We ran DFT-r2SCAN on Ag2CuAsSe4 [Aem2] (remark: doubtful: it includes the strain energy of another functional's geometry) and found that its E − E(I-4 ordering) is 58.78 meV atom⁻¹.

When ordered CdSn0.5Ge0.5P2 [Fmm2, #42] is calculated with HSEsol (remark: doubtful: it includes the strain energy of another functional's geometry), the E − E(I-4 ordering) is 46.73 meV atom⁻¹.

When ordered Mg0.5Cd0.5SiAs2 [Aem2, #39] is calculated with PBEsol+D3(BJ) (remark: doubtful: it includes the strain energy of another functional's geometry), the E − E(I-4 ordering) is 49.15 meV atom⁻¹.